Simulation summary

Task: estimate the r²SCAN molecular dynamics result for the recoil ejection of SiI from the surface of hydrogen-terminated silicon (111) surface (one H per topmost atom) after replacing 7.8 hydrogen atoms per square nanometer with iodine (single trajectory, recoil energy 29.07 eV, whole SiI group kicked along the outward surface normal, 3 Si–Si bonds to the surface, group's Si atom 2.45 Å below the topmost atom, 1.15 nm² cell, 0 K).
Answer: polar angle of the outgoing velocity as the Si comes free 7 degrees, kinetic energy of Si parallel to the surface at the moment of escape 0.02 eV, E_k(slab) when the Si gets clear of the surface 1.04 eV and maximum atomic displacement in the slab as the Si atom clears the surface 0.51 Å

Q: What does r²SCAN molecular dynamics give for the recoil ejection of HfF from the surface of hydroxylated monoclinic HfO2(001), with 7.6 bridging OH per nm², then modified (OH replaced by F: 5.7 per nm²) (16.4 eV recoil along the outward surface normal applied to HfF as a unit, bridging ligands included, 4 Hf-O, 1 Hf-F and 1 F-Hf surface bonds, Hf 1.16 Å beneath the topmost atom, 1.06 nm² supercell, T = 0 K, single MD trajectory) (remark: may be off, as the trajectory didn't conserve energy well)?
A: The outgoing polar angle θ_out of HfF2O at the point of escape is 21 degrees, the translational kinetic energy of HfF2O parallel to the surface at the moment of escape is 0.14 eV, the rotational and vibrational kinetic energy of HfF2O on leaving the surface is 1.61 eV, the kinetic energy in the slab upon escape of the HfF2O species is 2.89 eV and the maximum atomic displacement in the slab as the HfF2O clears the surface is 2.07 Å.

Task: estimate the r²SCAN molecular dynamics result for the recoil ejection of Cl from the surface of Si0.5Ge0.5(100)-(2×1), with one H on each dimer atom, then modified (added HCl: 2.4 per nm²) (kick along the outward normal to the Cl atom, which has 1 Cl-Si bond to the surface and is outermost, 1.22 nm² cell at 0 K, one trajectory after a recoil of 4.203 eV).
Answer: outgoing polar angle θ_out of Cl3Si at the point of escape 39 degrees, translational kinetic energy of Cl3Si parallel to the surface at the moment of escape 0.10 eV, rotational and vibrational kinetic energy of Cl3Si on leaving the surface 0.68 eV, kinetic energy in the slab upon escape of the Cl3Si species 0.18 eV and maximum atomic displacement in the slab as the Cl3Si clears the surface 0.17 Å

Task: estimate the r²SCAN molecular dynamics result for the recoil ejection of WH from the surface of initially clean W(110) surface with H at a coverage of 21.2 × 10¹⁴ cm⁻² (outward-normal kick to the whole WH group incl. shared ligands, 10 W-W, 3 W-H and 1 H-W bonds to the surface, W 1.21 Å below the highest atom, 0.85 nm² cell, 0 K, single trajectory at 10.95 eV recoil).
Answer: outgoing polar angle θ_out of WH4 at the point of escape 13 degrees, translational kinetic energy of WH4 parallel to the surface at the moment of escape 0.01 eV, rotational and vibrational kinetic energy of WH4 on leaving the surface 0.39 eV, kinetic energy in the slab upon escape of the WH4 species 1.79 eV and maximum atomic displacement in the slab as the WH4 clears the surface 1.68 Å

Task: estimate the r²SCAN molecular dynamics result for the recoil ejection of AlF from the surface of reconstructed a-Al2O3 surface with OH, further modified with 3.6 HF per nm² (24.94 eV recoil along the outward surface normal applied to AlF as a unit, bridging ligands included, 5 Al-O and 1 F-Al surface bonds, Al 3.63 Å beneath the topmost atom, 1.11 nm² supercell, T = 0 K, single MD trajectory) (remark: a learned potential made the glass).
Answer: outgoing polar angle θ_out of AlF(OH) at the point of escape 46 degrees, translational kinetic energy of AlF(OH) parallel to the surface at the moment of escape 1.62 eV, rotational and vibrational kinetic energy of AlF(OH) on leaving the surface 2.82 eV, kinetic energy in the slab upon escape of the AlF(OH) species 3.00 eV and maximum atomic displacement in the slab as the AlF(OH) clears the surface 1.37 Å

Task: estimate the r²SCAN molecular dynamics result for the recoil ejection of Ga from the surface of GaN(0001) surface with Cl at three-quarter coverage with respect to the top Ga layer (Ga kicked along the outward surface normal with 7.093 eV, bonded by 3 Ga-N and 2 Ga-Cl bonds, 2.12 Å beneath the topmost atom, 1.05 nm² supercell, T = 0 K, single trajectory) (remark: may be off, as the trajectory didn't conserve energy well).
Answer: outgoing polar angle θ_out of GaCl3 at the point of escape 16 degrees, translational kinetic energy of GaCl3 parallel to the surface at the moment of escape 0.03 eV, rotational and vibrational kinetic energy of GaCl3 on leaving the surface 1.03 eV, kinetic energy in the slab upon escape of the GaCl3 species 0.46 eV and maximum atomic displacement in the slab as the GaCl3 clears the surface 1.72 Å